{"compound": "Bi2MnScO6", "space_group": "C2/c", "method": "DFT (r2SCAN)", "K0 [GPa]": 97}
{"compound": "BiSc6Se5", "space_group": "C2/m", "method": "DFT (r2SCAN)", "K0 [GPa]": 82}
{"compound": "Mg2Zr5O12", "space_group": "P-1", "method": "DFT (r2SCAN)", "K0 [GPa]": 184}
{"compound": "RaP8", "space_group": "P-1", "method": "DFT (r2SCAN)", "K0 [GPa]": 41}
{"compound": "Al6Ge5", "space_group": "R-3c", "method": "DFT (r2SCAN)", "K0 [GPa]": 74}
{"compound": "ScFe10Si2", "space_group": "C2/m", "method": "DFT (r2SCAN)", "K0 [GPa]": 146}
{"compound": "Ti3Ta", "space_group": "Imm2", "method": "DFT (r2SCAN)", "K0 [GPa]": 127}
{"compound": "Sr5YO6", "space_group": "C2/m", "method": "DFT (r2SCAN)", "K0 [GPa]": 102}